DFT results

GW (G0W0@HSE06) run on AgAsTeO6 (P-31c) finished: calculated band gap = 3.2 eV
r2SCAN run on Ba3IrO5 (barium iridium oxide) (P4/mbm) finished: calculated band gap = 0.0 eV
HSE06 run on Sr8Ru4WTeO24 (P-1) finished: calculated band gap = 2.5 eV
r2SCAN run on Sr2AlSbO5 (Pna2_1) finished: calculated band gap = 3.9 eV